Calculated properties

| crystal | space group | method | ΔEf [eV per atom] |
|---|---|---|---|
| SnPb5S5Se | P3m1 | LDA | -0.66 |